Computed values

monoclinic C10H18O7 [P21] / r2SCAN+rVV10 shifted to the HSE06 gap / long-wavelength refractive index 1.56 / optical permittivity ε_opt 2.42 / index of refraction at 589 nm 1.57 / long-wavelength birefringence 0.029 / birefringence at 589 nm 0.031 / Abbe number 75
tetragonal Sr2Ag2TeSeF2 [P4mm] / r2SCAN shifted to the HSE06 gap / long-wavelength refractive index 2.38 / optical permittivity ε_opt 5.67 / index of refraction at 589 nm 2.61 / long-wavelength birefringence 0.006 / birefringence at 589 nm 0.099 / optical absorption edge at 1 μm⁻¹ (direct transitions only) 1.98 eV
triclinic C32H36N2O4S2 [P-1] / r2SCAN+rVV10 shifted to the HSE06 gap / long-wavelength refractive index 1.85 / optical permittivity ε_opt 3.43 / index of refraction at 589 nm 2.00 / long-wavelength birefringence 0.526 / birefringence at 589 nm 0.835 / optical absorption edge at 1 μm⁻¹ (direct transitions only) 2.87 eV
Tutton salt Rb2Co(SeO4)2·6H2O / r2SCAN+U shifted to the HSE06 gap / long-wavelength refractive index 1.56 / optical permittivity ε_opt 2.44 / index of refraction at 589 nm 1.58 / long-wavelength birefringence 0.012 / birefringence at 589 nm 0.013 / Abbe number 57; vs lab value: size of the birefringence = 0.017 (monoclinic Tutton's salt, single crystal, at 589 nm)
tetragonal Hf2Ni2InSb [I-42d] / r2SCAN shifted to the HSE06 gap / long-wavelength refractive index 4.54 / optical permittivity ε_opt 20.6 / index of refraction at 589 nm 4.40 / long-wavelength birefringence 0.003 / birefringence at 589 nm 0.211 / optical absorption edge at 1 μm⁻¹ (direct transitions only) 0.74 eV
K3Rh2IrO6 [C2/m] / r2SCAN shifted to the HSE06 gap / long-wavelength refractive index 2.32 / optical permittivity ε_opt 5.37 / index of refraction at 589 nm 2.44 / long-wavelength birefringence 0.363 / birefringence at 589 nm 0.466 / Abbe number 12
monoclinic Cs2Ba3Cu2Sb2S10 [C2/m] / r2SCAN+rVV10 shifted to the HSE06 gap / long-wavelength refractive index 2.37 / optical permittivity ε_opt 5.61 / index of refraction at 589 nm 2.54 / long-wavelength birefringence 0.260 / birefringence at 589 nm 0.319 / optical absorption edge at 1 μm⁻¹ (direct transitions only) 2.48 eV
rhombohedral Ni3PdO6 [R3] / r2SCAN+U shifted to the HSE06 gap / long-wavelength refractive index 3.33 / optical permittivity ε_opt 11.1 / index of refraction at 589 nm 3.83 / long-wavelength birefringence 0.034 / birefringence at 589 nm 0.035 / optical absorption edge at 1 μm⁻¹ (direct transitions only) 1.69 eV
monoclinic NaInP2O7 [C2] / r2SCAN shifted to the HSE06 gap / long-wavelength refractive index 1.63 / optical permittivity ε_opt 2.65 / index of refraction at 589 nm 1.64 / long-wavelength birefringence 0.019 / birefringence at 589 nm 0.020 / Abbe number 72
AgWAsO6 [P-31c] / r2SCAN shifted to the HSE06 gap / long-wavelength refractive index 2.23 / optical permittivity ε_opt 4.96 / index of refraction at 589 nm 2.38 / long-wavelength birefringence 0.151 / birefringence at 589 nm 0.162 / optical absorption edge at 1 μm⁻¹ (direct transitions only) 1.80 eV
CuGa2GeO6 [P1] / r2SCAN shifted to the HSE06 gap / long-wavelength refractive index 1.92 / optical permittivity ε_opt 3.67 / index of refraction at 589 nm 1.95 / long-wavelength birefringence 0.085 / birefringence at 589 nm 0.095 / Abbe number 40
orthorhombic Rb2CoBr4 [Pnma] / r2SCAN+U+rVV10 shifted to the HSE06 gap / long-wavelength refractive index 1.71 / optical permittivity ε_opt 2.93 / index of refraction at 589 nm 1.74 / long-wavelength birefringence 0.019 / birefringence at 589 nm 0.020 / Abbe number 31